crystal & system & functional & remark & result \\
\hline
SiMe3Cl adsorbed on amorphous Si3N4 with 4.3 NH2 and 4.3 NH per nm² & molecular adsorbate, areal density 0.86 nm⁻² & r2SCAN+rVV10 & one small patch, and a learned potential made the glass; the surface is metastable, as it has a lower form & net Bader charge on the adsorbate 0.00 e; vacuum level shift on adsorption -0.15 eV \\
amorphous multicomponent oxide with In, Ga and Zn cations in a mole ratio of 3:1:2 & Zn atom (neighbours O at 1.88, 1.97 and 2.04 Å; nearest metal Zn at 2.82 Å; 2.09 Å from the defect) at an O vacancy (charge +1; the missing O was bonded to 1 In, 1 Ga and 2 Zn; nearest metals Zn at 2.1 Å, Zn at 2.1 Å, In at 2.5 Å, Ga at 2.9 Å and Ga at 3.2 Å) & LAK on r2SCAN geometries & not checked against measurements; a learned potential made the glass; it may ionize in a larger cell; the isotropic part lacks core polarization; this form is never the stable one in HSE06 & isotropic ⁶⁷Zn hyperfine coupling 161 MHz; principal ⁶⁷Zn hyperfine value (smallest in size) 153 MHz; principal ⁶⁷Zn hyperfine value (middle in size) 154 MHz; principal ⁶⁷Zn hyperfine value (largest in size) 176 MHz \\
the reaction AlH(CH3)2* → Al(CH3)2* + H* on Al-terminated θ-CuAl2(001) precovered with 2.2 acac per nm² & 1.83 nm² cell, acac: acetylacetonate & harmonic transition-state theory on rev-vdW-DF2 & this method missed its lab check on clean surfaces' barriers; the surface itself rearranges; the layer has a lower arrangement that the search missed; counts from the reactant's rearranged layer & log10 of the backward rate constant in s⁻¹ (300 °C, per site at unit coverages) 10.2 \\
pristine CoSi$_{2}$(111) terminated by a complete Si–Co–Si triple layer & C atom (bonded to H and 2 C, and to Co of the surface; one of 2 alike) of intact adsorbed CpH, surface concentration Γ = 0.91 nm⁻² & PBEsol ΔSCF on r2SCAN+rVV10 geometries & its lab check passed, but had no case like this & core-level C 1s binding energy (from the Fermi level, calibrated to one measured line) 284.15 eV \\